With HISS, we obtain for the Ni₃P (001) surface (space group Cmcm) (9.9 Å thick layer) (remark: doubtful: it includes the strain energy of another functional's geometry) a surface energy σ of 2.1 J/m^2.

Calculations on neutral V_{Mo} in MoTa₂ (space group I4/mmm) (27-site supercell) with r²SCAN+SOC yield a density of states N(E) averaged over approximately EF ± 0.4 eV of 0.896 states/eV per atom.